First-principles data

(101) surface of α-cristobalite SiO$_{2}$ with a single-silanol density of 4.9 nm⁻², C atom (in C12H34N4Zr; bonded to 2 H, N and C; one of 4 alike) of reacted Zr(NEtMe)4 (turned into C12H34N4Zr (with H2 from the slab, on O)), θ = 0.61 nm⁻²
functional: r2SCAN ΔSCF on r2SCAN+rVV10 geometries
remark: not checked against measurements; other products may be lower
core-level C 1s binding-energy shift (relative to C bonded to 2 H, N and C in gaseous Zr(NEtMe)4): 0.99 eV
initial-state part of the C 1s shift (relative to C bonded to 2 H, N and C in gaseous Zr(NEtMe)4): 1.54 eV
final-state (screening) part of the C 1s shift (relative to C bonded to 2 H, N and C in gaseous Zr(NEtMe)4): -0.55 eV